Computed values

Task: estimate the B3LYP-D4/C-PCM with 12 explicit outer waters result for the aqueous [Mg(HO₂)(H₂O)₅]⁺ ion (octahedral, singlet, ligand bound by 1 O, protonated at O; ligand, in any protonation state: peroxide).
Answer: mean bond length from Mg to the ligand's O 2.106 Å, mean bond length from Mg to water 2.104 Å, number of hydrogen bonds donated to the outer waters 10 and number of hydrogen bonds accepted from the outer waters 4